First-principles data

Within transition-state theory on rev-vdW-DF2//r2SCAN+rVV10, (dimethylamino)dimethyl(3,3,3-trifluoropropyl)silane adsorbed on amorphous SiO2 with 4.1 OH per nm² (1.45 nm² cell) (remark: not checked against measurements; one patch of a glass that a learned potential made; the slab has a lower form) is found to have a k_B T² d ln k_des/dT for molecular desorption at 250 °C of 1.03 eV, a log10(k_des/s⁻¹) for molecular desorption at 150 °C of 7.2, a log10(k_des/s⁻¹) for molecular desorption at 250 °C of 9.6, a log10(k_des/s⁻¹) for molecular desorption at 350 °C of 11.1 and a log10(k_des/s⁻¹) for molecular desorption at 450 °C of 12.3.
Within transition-state theory on optB88-vdW//r2SCAN+rVV10, MoCl5 adsorbed on a full inhibitor layer of N,N-dimethylaniline (bound by PhNMe2 → C8H10N* + ½ H2; 2.0 per nm²) on bare W(110) (1.48 nm² cell) (remark: not checked against measurements; the adsorbed precursor is ionized, so this holds only at about one per cell; with estimated vibrations) is found to have a k_B T² d ln k_des/dT for molecular desorption at 400 °C of 2.36 eV, a log10(k_des/s⁻¹) for molecular desorption at 250 °C of -5.9, a log10(k_des/s⁻¹) for molecular desorption at 400 °C of -0.8 and a log10(k_des/s⁻¹) for molecular desorption at 550 °C of 2.4.
Phenol adsorbed on amorphous Al2O3 with 7.2 OH per nm² (1.11 nm² cell) was studied in transition-state theory on optB88-vdW//r2SCAN+rVV10 (remark: not checked against measurements; includes a surface proton's move; one patch of a glass that a learned potential made; the slab has a lower form), where its k_B T² d ln k_des/dT for molecular desorption at 250 °C equals 1.29 eV, its log10(k_des/s⁻¹) for molecular desorption at 150 °C equals 2.8, its log10(k_des/s⁻¹) for molecular desorption at 250 °C equals 5.7, its log10(k_des/s⁻¹) for molecular desorption at 350 °C equals 7.7 and its log10(k_des/s⁻¹) for molecular desorption at 450 °C equals 9.1.
Tetrakis(dimethylamido)hafnium adsorbed on a full inhibitor layer of acetic acid (bound by AcOH + NH2* → C2H3O2* + NH3; 4.3 per nm²), less one molecule per cell, on amorphous Si3N4 with 4.3 NH2 and 4.3 NH per nm² (1.16 nm² cell) was studied in transition-state theory on optB88-vdW//r2SCAN+rVV10 (remark: not checked against measurements; one patch of a glass that a learned potential made; the slab has a lower form; with estimated vibrations), where its k_B T² d ln k_des/dT for molecular desorption at 250 °C equals 1.25 eV, its log10(k_des/s⁻¹) for molecular desorption at 150 °C equals 6.9, its log10(k_des/s⁻¹) for molecular desorption at 250 °C equals 9.8 and its log10(k_des/s⁻¹) for molecular desorption at 350 °C equals 11.7.
Within transition-state theory on r2SCAN+rVV10, MoO2Cl2 adsorbed on a full inhibitor layer of HCOOH (bound by HCOOH → CHO2* + ½ H2; 5.6 per nm²), less one molecule per cell, on clean TiN(100) (A = 1.78 nm² per cell) (remark: not checked against measurements; with estimated vibrations) is found to have a k_B T² d ln k_des/dT for molecular desorption at 400 °C of 2.34 eV, a log10 A (s⁻¹), molecular desorption, 400 °C of 19.1, a log10(k_des/s⁻¹) for molecular desorption at 250 °C of -3.5, a log10(k_des/s⁻¹) for molecular desorption at 400 °C of 1.6 and a log10(k_des/s⁻¹) for molecular desorption at 550 °C of 4.7.
Tetrakis(dimethylamido)hafnium adsorbed on a full inhibitor layer of methoxytrimethylsilane (bound by SiMe3(OMe) + H* → SiC3H9* + CH4O; 2.5 per nm²) on a-HfO2 slab with 6.7 surface OH per nm² (A = 1.19 nm² per cell) was studied in transition-state theory on r2SCAN+rVV10 (remark: not checked against measurements; one patch of a glass that a learned potential made; with estimated vibrations), where its k_B T² d ln k_des/dT for molecular desorption at 250 °C equals 0.78 eV, its log10 A (s⁻¹), molecular desorption, 250 °C equals 19.1, its log10(k_des/s⁻¹) for molecular desorption at 150 °C equals 9.8, its log10(k_des/s⁻¹) for molecular desorption at 250 °C equals 11.6 and its log10(k_des/s⁻¹) for molecular desorption at 350 °C equals 12.8.
Within transition-state theory on optB88-vdW//r2SCAN+rVV10, HfI4 adsorbed on a full inhibitor layer of aniline (bound by aniline → C6H6N* + ½ H2; 1.9 per nm²) on Ru (0001), bare (A = 1.57 nm² per cell) (remark: not checked against measurements; with estimated vibrations) is found to have a k_B T² d ln k_des/dT for molecular desorption at 250 °C of 1.73 eV, a log10(k_des/s⁻¹) for molecular desorption at 150 °C of -2.1, a log10(k_des/s⁻¹) for molecular desorption at 250 °C of 1.8 and a log10(k_des/s⁻¹) for molecular desorption at 350 °C of 4.5.
Within transition-state theory on r2SCAN+rVV10, Mo(CO)6 adsorbed on a full inhibitor layer of benzenethiol (bound by PhSH → C6H5* + S* + ½ H2; 2.0 per nm²), less one molecule per cell, on bare Mo(110) (1.54 nm² cell) (remark: not checked against measurements; the adsorbed molecule has taken so much charge that it has all but reacted; with estimated vibrations) is found to have a k_B T² d ln k_des/dT for molecular desorption at 250 °C of 5.19 eV, a log10 A (s⁻¹), molecular desorption, 250 °C of 20.5, a log10(k_des/s⁻¹) for molecular desorption at 150 °C of -41.2, a log10(k_des/s⁻¹) for molecular desorption at 250 °C of -29.4 and a log10(k_des/s⁻¹) for molecular desorption at 350 °C of -21.4.